Calculated properties

We ran r²SCAN on CaY2ScSe4 (space group P2/m) and found that its formation energy is -2.01 eV/atom.